Crystal, Space group, Case, Theory, Calculated band gap [eV]
YRh₂Sn, "P6₃/mmc, hexagonal", "(101̄0) surface, d_slab = 7.7 Å", HSE06 hybrid DFT, 0.00